DFT results

gas-phase reaction AlH2Et → AlH + C2H6 by ωB97M-V//PBE0-D3(BJ) (remark: not checked against measurements) → one-step activation enthalpy at 298 K 251.4 kJ/mol, activation Gibbs energy ΔG‡ at 298 K and 1 bar for a single step 256 kJ/mol, activation Gibbs energy ΔG‡ at 500 K and 1 bar for a single step 259 kJ/mol, activation Gibbs energy ΔG‡ at 700 K and 1 bar for a single step 262 kJ/mol
gas-phase reaction Al(CH3CH(CH3)O)(N(CH3)2)2 → AlH(CH3CH(CH3)O)(N(CH3)2) + CH3NCH2 by optB88-vdW//PBE0-D3(BJ) (remark: the same calculation in ωB97M-V missed its lab check on main-group barriers) → ΔH‡(298 K), single step 154.9 kJ/mol